{"formula": "V3O2F13", "sg": "C2", "xc": "r2SCAN+U+rVV10", "bulk modulus [GPa]": 10}
{"formula": "ScSbO4", "sg": "P2/c", "xc": "r2SCAN, Reuss's bound at 300 K", "Reuss bulk modulus at 300 K by r2SCAN [GPa]": 176.7}
{"formula": "ordered MgSe0.5S0.5", "sg": "Pna21", "xc": "r2SCAN", "electronic permittivity by r2SCAN": 4.01}
{"formula": "Fe4N (tetrairon nitride)", "sg": "I4/mmm", "case": "(105) face", "xc": "r2SCAN", "surface energy [J/m²]": 1.9}
{"formula": "ordered HgSn0.5Si0.5P2", "sg": "I-4", "xc": "r2SCAN", "shear modulus [GPa]": 37, "Young's modulus [GPa]": 96}
{"formula": "V2PbBaO7", "sg": "Cc", "xc": "r2SCAN+rVV10", "density [g/cm³]": 5.62, "energy above competing phases [meV/atom]": 19, "cohesive energy [eV/atom]": 5.83}
{"formula": "AgCs3", "sg": "Cmcm", "xc": "r2SCAN", "remark": "the magnetic order is undecided", "largest atomic moment [μB]": 0.04, "magnetisation [T]": 0.01}
{"formula": "RuLi2Si3", "sg": "P63/mmc", "case": "(10-10) face", "xc": "r2SCAN", "surface energy [J/m²]": 0.8}
{"formula": "NiBe2SiSe4", "sg": "I-4", "xc": "r2SCAN", "density [g/cm³]": 4.77, "energy above competing phases [meV/atom]": 247, "cohesive energy [eV/atom]": 3.84}
{"formula": "Cu2SrKSb2", "sg": "P-3m1", "xc": "r2SCAN+rVV10", "density [g/cm³]": 5.03, "energy above competing phases [meV/atom]": 47, "cohesive energy [eV/atom]": 3.34, "states at Fermi level [per eV per atom]": 0.22}
{"formula": "MgNi6As4", "sg": "P-6m2", "xc": "r2SCAN", "phonon-limited resistivity at 300 K along the best direction in r2SCAN, with any correction for spin-orbit coupling [μΩ cm]": 24.02}
{"formula": "Ga8Co5", "sg": "P4/mmm", "xc": "r2SCAN", "bulk modulus [GPa]": 126}
{"formula": "CdMg23Sr6", "sg": "Fm-3m", "xc": "r2SCAN, harmonic", "lowest optical phonon at Γ (negative if imaginary) by r2SCAN [cm⁻¹]": 29, "highest phonon at Γ without the LO shift by r2SCAN [cm⁻¹]": 265, "lowest phonon among the waves that double the cell (negative if imaginary) by r2SCAN [cm⁻¹]": 11, "most imaginary phonon (negative, or 0 if there is none) by r2SCAN [cm⁻¹]": 0, "top of the phonon spectrum by r2SCAN [cm⁻¹]": 265, "mean phonon frequency by r2SCAN [cm⁻¹]": 150}
{"formula": "W3O7N", "sg": "Amm2", "xc": "r2SCAN, from the optical spectrum", "plasma energy of the free electrons [eV]": 3.17}
{"formula": "PtPdOs2Zr2Hf2Sb4", "sg": "C2", "case": "(110) face", "xc": "r2SCAN", "remark": "may be polar", "surface energy [J/m²]": 1.8}
{"formula": "Pd6ZrY", "sg": "Fm-3m", "xc": "r2SCAN", "volume [Å³ per atom]": 16}